At the r²SCAN+rVV10 with HSE06 band edges level, cubic ZnSe2(100)/SiC(100) [F-43m] shows a band offset VBM(ZnSe2) − VBM(SiC) of 2.60 eV and a band offset CBM(ZnSe2) − CBM(SiC) of 2.03 eV. According to r²SCAN+rVV10, monoclinic AuH3SI3 (Pc) has a main component Vzz of the EFG tensor at Au of -19.2 ×10²¹ V/m², an EFG asymmetry parameter η at the Au site of 0.24, an absolute value of eQV_zz/h at the gold nucleus of 254 MHz and a highest Au NQR frequency of 128 MHz. According to r²SCAN, the 193Ir Mössbauer spectrum of Ca2IrZn3 (R-3m) has a Mössbauer quadrupole splitting of iridium of -0.37 mm/s, a main component Vzz of the EFG tensor at Ir of -2.41 ×10²¹ V/m² and an EFG asymmetry parameter η at the Ir site of 0.00. According to HSE06+SOC, Pb3O4 (Pbam) has an intrinsic S at 900 K of -8 μV K⁻¹. According to r²SCAN with HSE06 band edges, O_i in M-Ta3LiO8 has a (2+/+) double donor level above the valence band of 1.07 eV, a (2+/+) double donor level below the conduction band of 3.87 eV, a (+/0) donor level above the valence band of 1.81 eV, a (+/0) donor level below the conduction band of 3.13 eV, a (0/2-) transition level above the valence band of 2.35 eV and a (0/2-) transition level below the conduction band of 2.59 eV. At the r²SCAN+rVV10 with HSE06 band edges level, F-43m ZnSe(111)A on P-3m1 AgScSe2(0001) shows a band offset VBM(ZnSe) − VBM(AgScSe2) of -0.26 eV and a band offset CBM(ZnSe) − CBM(AgScSe2) of 0.73 eV. According to r²SCAN, tetragonal AgCo2Y5 (I4/mcm) has a Curie–Weiss temperature of 109 K. At the r²SCAN level, rhombohedral Y8C3NSe3 (R-3m) shows an electron population outside the atomic regions per formula unit of 0.34.